Calculated properties

Y3Fe2Si3 (space group Cmcm) / r²SCAN / Wulff shape elongation 1.17 / flatness of the crystal's equilibrium form 1.239 / area fraction of the dominant facet family in the Wulff shape 23 % / average surface energy γ_avg of the Wulff particle 1.37 J m-2 / formation energy of a 5 nm nanoparticle -0.428 eV per atom / equilibrium crystal shape (ECS) sphericity Ψ 0.93